Calculated properties

DFT-r2SCAN gives hexagonal Ti2V2Mo5C9 in P-6m2, #187 a net magnetic moment of 0.00 μB per atom.

r2SCAN+rVV10 gives crednerite CuMnO2 a net magnetic moment of 0.00 μB per atom.

DFT-PBE predicts that monoclinic ZnZrN2 in P2_1/c, #14 has a net magnetic moment of 0.00 μB per atom.

r2SCANh gives tetragonal LuBi2O4Br in P4/mmm, #123 a net magnetic moment of 0.00 μB per atom.

DFT-r2SCAN gives Mn2FeIr5 in P4/mmm a net magnetic moment of 0.00 μB per atom.

r2SCAN+rVV10 predicts that orthorhombic K2P3 in Fddd, #70 has a net magnetic moment of 0.00 μB per atom.

DFT-r2SCAN gives hexagonal Mn2SiB2 in P6_3/mmc, #194 a net magnetic moment of 0.00 μB per atom.

r2SCANh predicts that tetragonal iron thiogermanate (Fe2GeS4) in I-42m, #121 has a net magnetic moment of 0.00 μB per atom.

r2SCAN+rVV10 gives cubic GdPdBi in F-43m, #216 a net magnetic moment of 0.00 μB per atom.

r2SCAN+D4 gives orthorhombic anhydrous lithium hydroxide (LiOH) in Ama2, #40 a net magnetic moment of 0.00 μB per atom.

r2SCAN+U gives rhombohedral CoS2O6 in R-3, #148 a net magnetic moment of 0.00 μB per atom.

DFT-HSE06 gives monoclinic CdB6O10 in C2, #5 a net magnetic moment of 0.00 μB per atom.

DFT-r2SCAN gives tetragonal RaWO4 in I4_1/a, #88 a net magnetic moment of 0.00 μB per atom.

HSE06+D3 gives 2H-AuAlO2 in P63/mmc a net magnetic moment of 0.00 μB per atom.

DFT-r2SCAN gives tetragonal YCo4P3 in P4/mmm, #123 (remark: the magnetic order is undecided) a net magnetic moment of 0.00 μB per atom.

DFT-r2SCAN gives hexagonal Zr2WNiSi2 in P-62m, #189 a net magnetic moment of 0.00 μB per atom.

r2SCAN+rVV10 gives monoclinic CdPdCl6 in C2, #5 a net magnetic moment of 0.00 μB per atom.

DFT-r2SCAN gives cubic thallous arsenate (Tl3AsO4) in P-43m, #215 a net magnetic moment of 0.00 μB per atom.

r2SCAN+U predicts that tetragonal K4Mn3F12 in I4/mmm, #139 has a net magnetic moment of 0.00 μB per atom.

DFT-r2SCAN gives HgPt2S3 in P-3m1 a net magnetic moment of 0.00 μB per atom.

DFT-r2SCAN predicts that RbCrH2O in Cmcm has a net magnetic moment of 0.00 μB per atom.

DFT-PBE gives rhombohedral ZnZr(BO3)2 in R-3, #148 a net magnetic moment of 0.00 μB per atom.

r2SCAN+U predicts that triclinic SrNiCo2O6 in P-1, #2 has a net magnetic moment of 0.00 μB per atom.

r2SCAN+rVV10 predicts that monoclinic Lu2(SO4)3 in C2, #5 has a net magnetic moment of 0.00 μB per atom.